Calculated properties

compound, symmetry, system, method, remark, result
AsBaO₆Sb, P312, -, SCAN, -, mean electron effective mass 0.44 electron masses
Ag₂HgSSiTe₃, Cm, -, r²SCAN, -, formation energy -0.20 eV per atom
CdO₆SnZn₃, R3m, sheared by +4.5% between the [11̄00] and [0001] axes, GGA-PBEsol, -, energy relative to the unstrained cell 2.530 meV/atom; shear stress 1.429 GPa
C₆H₆N₂O₂S, P1̄, -, HSE06+D3(BJ), doubtful: it includes the strain energy of another functional's geometry, formation energy -0.19 eV per atom
SnCdSSe, P2/m, -, MS-B86bl, doubtful: the gap is so narrow that the bands may be crossed or inverted, theoretical band gap 0.08 eV
ordered Zr₃Al₀.₅Ga₀.₅N, Amm2, -, r²SCAN, -, formation energy -1.17 eV per atom
Ba₃Bi₂MnO₉, P3̄m1, -, CHGNet 0.3.0 (machine-learned potential), -, bulk modulus 105 GPa
ScAl6BN8, P3m1, -, GGA-PBEsol, -, theoretical band gap 2.82 eV